r2SCAN shifted to the HSE06 gap run on BaTi2F10 [C2/c] finished: onset of direct absorption at 1 per μm = 6.30 eV, calculated onset above band gap = 0.09 eV, onset of direct absorption at 10 per μm = 6.62 eV, direct absorption at 589 nm = 0.00 per μm, efficiency of an ideal solar cell 0.5 μm thick by direct absorption = 0.0 %